* IrO$_2$ in P4$_2$/mnm, rutile-type structure, in tension along [100], other stresses relaxed: PBEsol true tensile stress (at 1% tensile strain) 1.01 GPa, true tensile stress (at 2.5% tensile strain) 2.62 GPa, true tensile stress (at 5% tensile strain) 5.62 GPa, true tensile stress (at 7.5% tensile strain) 9.13 GPa, true tensile stress (at 10% tensile strain) 13.2 GPa, true tensile stress (at 12.5% tensile strain) 18.0 GPa
* ZrSiO4 in I41/amd, N on O's site, charge 0, spin 1/2, about Cs symmetry, nucleus: N with 1 Si at 1.71 Å and 2 Zr at 2.19 to 2.28 Å, part of the defect and with the most spin: PBEsol on HSE06 geometries isotropic ¹⁴N hyperfine coupling a 16.4 MHz, axial ¹⁴N hyperfine coupling b (A∥ = a + 2b) 34.6 MHz, quadrupole coupling eQVzz/h of ¹⁴N 5.54 MHz, net spin on the atom (in its Voronoi cell) 0.784 electrons